Simulation summary

compound, symmetry, system, theory, remark, result
the gas-phase dissociative ionization e⁻ + AlH2F → AlH2⁺ + F + 2 e⁻, -, -, PBE0-D3(BJ)//ωB97X-D3(BJ), not checked against measurements, thermodynamic energy threshold E_thr at 0 K 13.74 eV
HfSiO4 in the amorphous state, -, "one He atom, at one cell's bottleneck, in a ring of 3 Hf, 4 Si and 7 O atoms, centred 1.92 Å from the nearest atom of the undisturbed glass, closest contact He to O 2.16 Å", transition-state theory on r2SCAN+rVV10, not checked against measurements; a learned potential made the glass; uncertain by an order of magnitude or more; a real film may be far more permeable, "log10 permeability coefficient (mol m⁻¹ s⁻¹ Pa⁻¹) for that cell at 25 °C, dilute gas -26.0; log10 permeability coefficient (mol m⁻¹ s⁻¹ Pa⁻¹) for that cell at 200 °C, dilute gas -21.3; log10 permeability coefficient (mol m⁻¹ s⁻¹ Pa⁻¹) for that cell at 400 °C, dilute gas -19.0; log10 permeability coefficient (mol m⁻¹ s⁻¹ Pa⁻¹) for that cell at 900 °C, dilute gas -16.6"
4H-SiC, P63mc, "interstitial C, 4H polytype, charge -2, C1 symmetry", HSE06 at r2SCAN's lattice, -, C–C bond length at the defect 1.469 Å
gaseous GaCl3(NCMe), -, name: (acetonitrile)trichlorogallium, ωB97M-V without VV10//ωB97X-D3(BJ), not checked against measurements, static electronic polarizability (α_xx + α_yy + α_zz)/3 14.8 Å^3
CCHC(C)CHCHCC on CN-precovered Ru(0001) (2.0 CN/nm²), -, 1.02 nm² cell, optB88-vdW//rev-vdW-DF2, the same calculation in rev-vdW-DF2 missed its lab check on clean surfaces, "formation energy (reference species: CH4(g), H2(g)) 8.72 eV; adsorption energy penalty vs. the clean surface (positive = weaker binding) 0.19 eV"
amorphous InGaZnO4 of low density (5.24 g/cm³), -, "Zn atom (bonded to 4 O at 1.86 to 2.38 Å), defect-free, quenched sample 3", HSE06 on r2SCAN geometries, such values missed their lab check; a learned potential made the glass, ⁶⁷Zn quadrupole coupling C_Q (eQV_zz/h) 43.3 MHz
p(2×2) asymmetric-dimer reconstruction of clean Ge(100), -, "surface Ge atom (bonded to 3 Ge, and to Cl of the adsorbate; 0.5 Å below the adsorbate-free surface's top heavy atom) beside reacted ClF3 (split into Cl (on Ge) and 3 × F (on Ge)), coverage 0.78 per nm²", r2SCAN+rVV10, other products may be lower, smallest bonded Ge–Ge distance 2.45 Å; longest Ge-Ge bond distance 2.52 Å; Ge–Cl bond length to the adsorbate 2.17 Å
oxygen vacancy in amorphous In–Ga–Zn–O (In:Ga:Zn = 1:4:1), -, "174-atom sample no. 2, Fermi level at the conduction band minimum, against ½O2", r²SCAN, a learned potential made the glass; not checked against measurements, "lowest defect formation energy over all sites, charge state +2 2.72 eV; lowest defect formation energy over all sites, charge state 0 2.90 eV"
the gas-phase ion-pair formation e⁻ + IrF2(OH) → IrF2⁺ + OH⁻ + e⁻, -, -, CCSD(T)//ωB97X-D3(BJ), not checked against measurements, thermodynamic energy threshold E_thr at 0 K 11.36 eV
otherwise H-saturated Si(001)(2×1), -, "reaction F* + H* → HF(g) (recombinative desorption) at neighbouring atoms of two dimers in one row (Ge-F and Ge-H), 2.36 nm² cell", r2SCAN+rVV10, "a state with two lone dangling bonds may have a lower, spin-polarized form", change in zero-point energy on reaction to the separated products -0.01 eV
isolated neutral Ni–Ba diatomic system, -, "lowest electronic state found, head-on collision, by centre-of-mass energy", scalar-relativistic LDA, not checked against measurements, r_min(E = 1 eV) 1.670 Å; r_min(E = 3 eV) 1.612 Å; r_min(E = 10 eV) 1.483 Å; r_min(E = 30 eV) 1.303 Å; r_min(E = 100 eV) 1.070 Å; r_min(E = 300 eV) 0.860 Å
gaseous MgH(iPr), -, name: hydrido(isopropyl)magnesium, binary-encounter-Bethe (BEB) theory on Hartree-Fock orbitals with an ωB97M-V threshold, not checked against measurements, total electron ionization cross section at 70 eV 12.1 Å²; total electron ionization cross section at 100 eV 11.4 Å²; total electron ionization cross section at 200 eV 8.68 Å²; total electron ionization cross section at 500 eV 4.92 Å²; total electron ionization cross section at 1000 eV 2.94 Å²